When tetragonal SrPt2Sb2 [P4/nmm, tetragonal] is calculated with DFT-r2SCAN, the electric field gradient V_zz at Sr is 0.53 ×10²¹ V/m², the Sr quadrupolar asymmetry parameter η_Q is 0.00, the size of the Sr NMR quadrupolar coupling C_Q is 3.90 MHz and the highest pure quadrupole resonance frequency of strontium is 0.650 MHz.
We ran DFT-r2SCAN on orthorhombic LaYInSn [Amm2, orthorhombic] and found that its mean atoms-in-molecules (AIM) basin volume for La is 26.2 Å3, its mean atoms-in-molecules (AIM) basin volume for Y is 20.1 Å3, its mean atoms-in-molecules (AIM) basin volume for In is 35.5 Å3 and its mean atoms-in-molecules (AIM) basin volume for Sn is 39.7 Å3.